First-principles data

With HSE06 on r²SCAN geometries, we obtain for an O atom (bonded to 1 In and 2 Ga; 3.45 Å from the defect) at an O vacancy (charge 0; the missing O was bonded to 3 In; nearest metals In at 1.6 Å, In at 1.9 Å, In at 2.3 Å, In at 3.3 Å and In at 3.5 Å) in non-crystalline In-Ga oxide of metal composition In:Ga = 2:1 (remark: such values missed their lab check; a learned potential made the glass) a quadrupole coupling C_Q of ¹⁷O of 4.56 MHz.